Calculated properties

Crystal, Symmetry, Case, Theory, Remark, ²⁷Al quadrupolar coupling constant [MHz]
alpha-Al2O3, R-3c, "interstitial H next to interstitial O, charge 0, spin 1/2, about C1 symmetry, nucleus: Al with 6 O at 1.84 to 2.06 Å, 1.89 Å from the atom with the most spin", r²SCAN on HSE06 geometries, "this charge is never the stable one; the sign means little, as η is near 1", -5.30
wurtzite AlN, P63mc, "B on Al's site next to a vacancy of Al, charge 0, spin 3/2, about C1 symmetry, nucleus: Al with 4 N at 1.86 to 1.91 Å, 5.28 Å from the atom with the most spin", PBEsol on HSE06 geometries, "the sign means little, as η is near 1", -3.06